Computed values

| formula | space group | case | method | computed band gap [eV] |
|---|---|---|---|---|
| ordered AlAs₀.₅Sb₀.₅ | #156 | biaxial ε_∥ = +1%, (0001) plane | DFT-PBEsol | 0.2 |